Simulation summary

| compound | case | functional | remark | ionization potential [eV] |
|---|---|---|---|---|
| MoTe2 (molybdenum ditelluride) | sheet, 2L, θ = 180°, Te atop Mo | optB88-vdW | - | 5.07 |
| CoO2 (cobalt dioxide) | sheet, parallel bilayer, O-on-Co stacking | LDA+U | - | 8.56 |
| InSe | sheet, two layers, parallel, Se over Se | HSE06@PBE | - | 6.13 |
| Cd1 Sc2 Se4 | sheet, bilayer, 0° twist, Se atop Se | PBEsol | - | 5.55 |
| CdBr2 (cadmium bromide) | sheet, bilayer, 0° twist, Br atop Br | LDA | - | 7.23 |
| BP | sheet, two layers, parallel, B over a hollow | HSE06 | doubtful | 5.27 |
| As1 Bi1 Se2 Te1 | sheet, 2L, θ = 180°, Te atop Bi | PBE+D3(BJ) | doubtful | 5.66 |
| InGaSe2 | sheet, two layers, turned 180°, Se over In | r²SCAN+rVV10 | doubtful | 6.07 |
| SnS2 (tin disulfide) | sheet | HSE06+D3(BJ) | - | 7.35 |
| Bi1 Sb1 Se1 Te2 | sheet, 2L, θ = 180°, Te atop Sb | HSE03 | doubtful | 5.17 |
| HfSe2 (hafnium diselenide) | sheet | rSCAN | - | 6.72 |
| PtO2 (platinum dioxide) | sheet, bilayer, 0° twist, O atop O | rSCAN | - | 7.38 |
| PbCl2 | sheet, two layers, parallel, Cl over a deeper Cl | PBEsol | - | 7.25 |
| WS2 | sheet, two layers, turned 180°, S over S | LDA | - | 5.80 |
| S1 Se1 Sn1 | sheet, parallel bilayer, Se-on-Sn stacking | LDA | doubtful | 6.45 |
| HfSSe | sheet, two layers, parallel, S over Se | PBE0@PBE | doubtful | 6.56 |